Simulation summary

* MoS₂, isolated sheet: revTPSS mean electron effective mass 0.47 m_e
* InGaN2 (Cm), -1.6% uniaxial strain along [100]: GLLB-SC mean electron effective mass 0.09 m_e
* TiGeO4 (F-43m): LAK (remark: doubtful) mean electron effective mass 4.00 m_e
* monoclinic O₆Si₂Sn (C2): rVV10 mean electron effective mass 0.54 m_e
* monoclinic GeN₂OSi (Cc), +3% biaxial strain in the (001) plane: DFT-LDA mean electron effective mass 0.43 m_e
* orthorhombic Ba₂O₉SrTi₃ (Cmmm): LAK mean electron effective mass 0.67 m_e
* alpha-GeSe (Pnma), +1.5% uniaxial strain along [001], other dimensions held: DFT-LDA (remark: doubtful: it relaxed to a cell whose proportions differ from the given one's by over 8%) mean electron effective mass 0.17 m_e
* rhombohedral F₂LuSe₂Y (R3̄m), +0.8% biaxial strain in the (0001) plane: r2SCAN+D3(BJ) mean electron effective mass 0.52 m_e